First-principles data

1. gas-phase dissociative electron attachment e⁻ + AsCl2(SMe) → AsCl(SMe) + Cl⁻: PBE0-D3(BJ)//ωB97X-D3(BJ) (remark: not checked against measurements) thermochemical threshold energy at 0 K -0.33 eV
2. aluminum (Fm-3m), (3 1 0) face, 15.8 Å slab, with a stepped cut in a cell of 6.31 × 7.98 Å, for the Al atom 1.07 Å below the outermost atom: DFT (r2SCAN) Bader charge 0.03 e, shortest Al-Al distance 2.772 Å
3. bare a-InGaZnO4, surface O atom (bonded to Ga, Zn and In, and to Mg of the adsorbate; 2.0 Å below the adsorbate-free surface's top heavy atom) beside reacted MgCp2 (split into C5H5Mg (on O and Zn) and C5H5 (on In)), coverage 0.86 per nm²: r2SCAN+rVV10 (remark: one small patch, and a learned potential made the glass; other products may be lower) bond length O-Ga 1.90 Å, bond length O-Zn 2.04 Å, bond length O-In 2.18 Å, bond length O-Mg (to the adsorbate) 1.95 Å
4. 3C-silicon carbide, substitutional Ge on the C site (Ge_C), charge +2, 2 unpaired electrons, no free-carrier scattering: PBEsol (partly with r2SCAN force constants) + T-matrix and Boltzmann transport (remark: the same calculation in r2SCAN missed its lab check on dopants that give free carriers; the defect's scattering is probably a little low; leaves out scattering by the defect's spin or reorientation; may not be converged in the phonon mesh; rough, as it's largely extrapolated to long waves; rough, as its electronic state depends on the k-points) lattice thermal conductivity at 300 K (1e21 defects/cm³) 63.7 W/(m K)
5. NH2/NH-terminated β-Si3N4(0001) with 6.0 NH2 nm⁻² and 6.0 NH nm⁻², S atom (bonded to N of the surface; accepting 2 H bonds from N) of adsorbed atomic S, coverage 0.67 per nm²: r2SCAN ΔSCF on r2SCAN+rVV10 geometries (remark: its lab check passed, but had no case like this; at best metastable, as a reacted form is lower) core-level S 2p3/2 binding energy (from the vacuum level of the adsorbate-free surface, calibrated to one measured line) 165.14 eV
6. bare Mo(110) surface, reaction Mo(C6H6)2 → C12H11Mo* + H* (by C-H scission) at a full inhibitor layer of acetic acid (bound by AcOH → C2H3O* + O* + ½ H2; 3.9 per nm²), 1.54 nm² cell: rev-vdW-DF2//r2SCAN+rVV10 (remark: not checked against measurements; the top may be a constrained point on the way into the layer) activation barrier (from the adsorbed state) 2.63 eV
7. formation of cyclo[C(CH2CH3)CH2CH2CHCH]* and H* from cyclo[C(CH2CH3)CH2CH2CH2CH]* on the Ru(10-11) facet: harmonic transition-state theory on rev-vdW-DF2 (remark: this method missed its lab check on barriers) log10 of the forward rate constant in s⁻¹ (200 °C) 11.7, log10 of the forward rate constant in s⁻¹ (300 °C) 11.9, log10 of the forward rate constant in s⁻¹ (400 °C) 12.1, log10 of the backward rate constant in s⁻¹ (300 °C, per site at unit coverages) 5.0, log10 of the reaction probability per collision from the gas (300 °C) 0.0
8. hydroxylated α-cristobalite SiO2(101) with 4.9 single silanols per nm², etch step F2(g) → F (near the surface, with no covalent bond to it) + F (on the site's own Si), with none of the surface's bonds parted, where F isn't free, but shares its unpaired electron with O, 2.1 Å away (the first reaction of F2 near the Si-O back bond of (*O)3SiF), 1.63 nm² cell: r2SCAN+rVV10 (remark: not checked against measurements; its electronic state is in doubt) reaction energy (from the separated reactants to the product) 0.36 eV
9. hydroxylated (001) face of monoclinic-phase HfO2 bearing 7.6 bridging OH groups per square nanometer, C atom (in C6H18HfN3; bonded to 3 H and N; one of 6 alike) of the adsorbed product of the step O-H* + Hf(NMe2)4 → O-Hf(NMe2)3* + HNMe2, coverage 0.95 per nm²: r2SCAN+rVV10 (remark: the product may have lower forms) shortest bond length C-H 1.09 Å, longest bond length C-H 1.10 Å, bond length C-N 1.45 Å, height above the adsorbate-free surface's top heavy atom 4.0 Å
10. gas-phase reaction BH2(NHtBu) → BH2 + NHtBu: r2SCAN-D4//PBE0-D3(BJ) (remark: not checked against measurements) bond dissociation enthalpy at 298 K 544.1 kJ/mol
11. clean Cu(110) surface after uptake of 11.2 N atoms/nm², reaction N(g) → N(surface), 0.72 nm² cell: r2SCAN+rVV10 (remark: this method missed its lab check; a rebuilt layer, which a real surface needn't reach) mean reaction energy (from zero up to this coverage) -4.28 eV
12. diamond cubic Si (Fd-3m), Sn on Si's site next to interstitial C, charge 0, atom: Si with 1 C at 1.79 Å, 3 Si at 2.32 to 2.64 Å and 1 Sn at 2.67 Å, 1.8 Å from the defect: r2SCAN ΔSCF (remark: such values missed their lab check; one k-point can split like atoms by about 0.3 eV; the frozen core may make Si's shifts 10 to 20% too large) core-level Si 2p binding-energy shift (relative to the perfect crystal) 0.22 eV, initial-state part of the Si 2p shift (relative to the perfect crystal) 0.18 eV, final-state (screening) part of the Si 2p shift (relative to the perfect crystal) 0.04 eV
13. amorphous Al2O3 with 7.2 OH per nm², reaction [C5H7O2]* + Mo(C6H6)2 → [C5H7O2]Mo(C6H6)* + C6H6 at a full inhibitor layer of acetylacetone (enol) (bound by Hacac + OH* → C5H7O2* + H2O; 3.6 per nm²), 1.11 nm² cell: optB88-vdW//r2SCAN+rVV10 (remark: not checked against measurements; a structure isn't fully relaxed; from a constrained structure, not a true saddle; one patch of a glass that a learned potential made; the slab has a lower form; the top may be a constrained point on the way into the layer; the true top may be higher) transition-state energy (relative to the separated reactants) 0.93 eV
14. gas-phase reaction Zn(OtBu)2 + HF → ZnF(OtBu) + tBuOH: transition-state theory on CCSD(T)//PBE0-D3(BJ) (remark: not checked against measurements; the saddle lies below the separated products; the reactants first form a complex; the barrier from the reactants' complex may be much higher) log10 of the rate per molecule in s⁻¹ under 100 Pa of the co-reactant (300 °C) 6.9, log10 of the rate per molecule in s⁻¹ under 100 Pa of the co-reactant (400 °C) 6.2
15. the gas-phase ion-pair formation e⁻ + Hf(NHMe)(OMe)3 → Hf(OMe)3⁺ + NHMe⁻ + e⁻: ωB97M-V//ωB97X-D3(BJ) (remark: not checked against measurements) thermochemical threshold energy at 0 K 9.73 eV
16. Ge:P (Fd-3m, [P] = 6.8×10²⁰ cm⁻³, 1.56% of Ge sites), periodic array of neutral dopants, at the undoped r2SCAN lattice, no spin-orbit coupling, conduction band edge taken at L: LAK on r2SCAN geometries (remark: the same calculation in HSE06 missed its lab check) rise of the absorption edge (undoped host with as many electrons in rigid bands) 0.370 eV, optical effective mass (undoped host with as many electrons in rigid bands) 0.180 m_e, unscreened plasma energy (undoped host with as many electrons in rigid bands) 2.29 eV